According to r2SCAN meta-GGA, CsN$_{36}$Nb$_{5}$Si$_{18}$W$_{4}$ (Amm2) (remark: the magnetic order is undecided) has a total magnetic moment per atom of 0.0 μB per atom. According to r2SCANh, Ag$_{14}$Ga$_{6}$In$_{7}$O$_{28}$Sb (P-3) has a total magnetic moment per atom of 0.0 μB per atom.